Computed values

According to DFT-r2SCAN, ZnSO4 (F-43m) has an electric field gradient V_zz at Zn of 0.00 ×10²¹ V/m², an electric field gradient V_zz at S of 0.00 ×10²¹ V/m², an electric field gradient V_zz at O of 16.2 ×10²¹ V/m², a quadrupole asymmetry parameter for oxygen of 0.00, a magnitude of e²qQ/h at the O site of 10.0 MHz and a highest O NQR frequency of 3.00 MHz.

At the DFT-r2SCAN level, AlGa2 (Cmmm) shows an electric field gradient V_zz at Al of -0.10 ×10²¹ V/m², a quadrupole asymmetry parameter for aluminum of 0.68, a magnitude of e²qQ/h at the Al site of 0.341 MHz and a highest Al NQR frequency of 0.095 MHz.

At the DFT-r2SCAN level, Al2AuNi (P4/mmm) shows an electric field gradient V_zz at Ni of 0.49 ×10²¹ V/m², a quadrupole asymmetry parameter for nickel of 0.00, a magnitude of e²qQ/h at the Ni site of 1.90 MHz, a highest Ni NQR frequency of 0.951 MHz, an electric field gradient V_zz at Al of 0.47 ×10²¹ V/m² and a quadrupole asymmetry parameter for aluminum of 0.00.

According to r2SCAN+rVV10, RbI2Br4 (Fddd) has an electric field gradient V_zz at Rb of -2.99 ×10²¹ V/m², a quadrupole asymmetry parameter for rubidium of 0.10, a magnitude of e²qQ/h at the Rb site of 9.64 MHz, a highest Rb NQR frequency of 4.83 MHz, an electric field gradient V_zz at I of 146 ×10²¹ V/m² and a quadrupole asymmetry parameter for iodine of 0.44.